formula & space group & theory & calculated absorption onset energy minus bandgap [eV] & direct absorption edge (α = 10 μm⁻¹) [eV] & α_direct at λ = 589 nm [per μm] & photovoltaic efficiency limit of a 0.5 μm film from direct optical transitions [%] \\
\hline
Cs2AmBr6 & No. 164 & r2SCAN+rVV10 shifted to the HSE06 gap & 0.12 & 0.97 & 5.0 & 21.4 \\